DFT results

- YZnAl3 [I4mm]: r2SCAN mean imaginary dielectric constant ε₂ due to interband transitions at wavelengths of 800 to 2500 nm 41
- TiNiH3 [Cmcm]: r2SCAN mean imaginary dielectric constant ε₂ due to interband transitions at wavelengths of 800 to 2500 nm 24
- MnH2Te2 [C2/m]: r2SCAN+rVV10 mean imaginary dielectric constant ε₂ due to interband transitions at wavelengths of 800 to 2500 nm 9.7
- La2ZrRh4Ge3 [P-4m2]: r2SCAN mean imaginary dielectric constant ε₂ due to interband transitions at wavelengths of 800 to 2500 nm 31
- Sc4BiP3 [P63/mmc]: r2SCAN mean imaginary dielectric constant ε₂ due to interband transitions at wavelengths of 800 to 2500 nm 17
- La9Co2In3 [P-3m1]: r2SCAN mean imaginary dielectric constant ε₂ due to interband transitions at wavelengths of 800 to 2500 nm 40
- TaV5Ir2 [P-4m2]: r2SCAN mean imaginary dielectric constant ε₂ due to interband transitions at wavelengths of 800 to 2500 nm 60
- ordered ScRh2Ga0.5Al0.5 [P4/mmm]: r2SCAN mean imaginary dielectric constant ε₂ due to interband transitions at wavelengths of 800 to 2500 nm 41
- VNi4Pt4 [I4/mmm]: r2SCAN mean imaginary dielectric constant ε₂ due to interband transitions at wavelengths of 800 to 2500 nm 66
- La2CuZn [P4/mmm]: r2SCAN mean imaginary dielectric constant ε₂ due to interband transitions at wavelengths of 800 to 2500 nm 30
- Ca2Zn3AlGe4 [P-4m2]: r2SCAN mean imaginary dielectric constant ε₂ due to interband transitions at wavelengths of 800 to 2500 nm 13
- YCu2Sn [P63/mmc]: r2SCAN mean imaginary dielectric constant ε₂ due to interband transitions at wavelengths of 800 to 2500 nm 22
- Sc2Zn6Ge3 [P-62m]: r2SCAN mean imaginary dielectric constant ε₂ due to interband transitions at wavelengths of 800 to 2500 nm 24
- TaIrCu [Imm2]: r2SCAN mean imaginary dielectric constant ε₂ due to interband transitions at wavelengths of 800 to 2500 nm 19
- HfRhPt [P63/mmc]: r2SCAN mean imaginary dielectric constant ε₂ due to interband transitions at wavelengths of 800 to 2500 nm 30
- PuB2C [R-3m]: r2SCAN mean imaginary dielectric constant ε₂ due to interband transitions at wavelengths of 800 to 2500 nm 26